DFT results

gas-phase dissociation GeH2MeCl⁻ → GeH2Cl + CH3⁻
functional: ωB97M-V//ωB97X-D3(BJ)
remark: not checked against measurements; the ion is at best metastable; a dipole-bound anion wouldn't show in this basis
energy of dissociation at 0 K: 3.29 eV

gas-phase formation of Ga(NH2NH)F2 and HF from GaF3 and N2H4 by protonolysis
functional: CCSD(T)//ωB97X-D3(BJ)
ΔH of reaction at 298 K: 25.8 kJ mol⁻¹